DFT results

- zirconium germanate (ZrGeO4) in P-4m2, #115, under 6 GPa: HSE06@PBE calculated Eg^dir 2.683 eV
- PtRb2C2 in P-3m1, #164, in the unit cell of K2PtC2: LDA calculated Eg^dir 1.178 eV